DFT results

Q: What does r²SCAN, Reuss's bound at 300 K give for orthorhombic Ni3Co2Th (Cmmm, orthorhombic)?
A: The Reuss bulk modulus KR at 300 K (r2SCAN) is 154.2 GPa.